Computed values

crystal; system; functional; remark; Ir 4f7/2 core-level binding energy (CLBE, Fermi-level reference, aligned to one measured peak) [eV]; E_B(Ir 4f7/2) − E_B(substrate Ir 4f7/2) [eV]; initial-state component of the Ir 4f7/2 binding energy shift with respect to the substrate line [eV]; screening component of the substrate-referenced iridium 4f7/2 binding-energy shift [eV]
Ir(111), with a quarter layer of O in fcc hollows (2×2); "surface Ir atom (bonded to H and 9 Ir; 1.2 Å below the adsorbate-free surface's top heavy atom) beside intact adsorbed SiH2(NMe2)2, coverage 0.98 per nm²"; r2SCAN ΔSCF on r2SCAN+rVV10 geometries; "its lab check passed, but had no case like this; at best metastable, as a reacted form is lower"; 60.45; -0.36; -0.47; 0.11